First-principles data

orthorhombic ScTeI (No. 59), two-dimensional crystal, 2-layer slab / rVV10 / cleavage energy: 0.3 J m-2